1. Ru(0001) (clean surface), RuO4 adsorbed, simulation cell cross-section 1.01 nm²: r2SCAN+rVV10 (remark: a lower, reacted state exists) shortest distance from the molecule's Ru to the surface's Ru 2.78 Å